{"formula": "a free-standing (101) film of 6 cation layers cut from tetragonal (P42/nmc) HfO2", "case": "indexed on a 3.6 × 3.6 × 5.2 Å cell, bare, doped with 2 Lu for Hf and 1 O vacancy per 45 Å² cell, dopants in the outermost cation layer", "xc": "LDA on r2SCAN+rVV10 geometries", "remark": "the same calculation in r2SCAN+rVV10 missed its lab check; the doped film is only metastable; includes the doped film's leaving its phase with the dopants in the middle", "segregation energy from the film's middle (negative if favorable) [eV per Lu]": -0.114}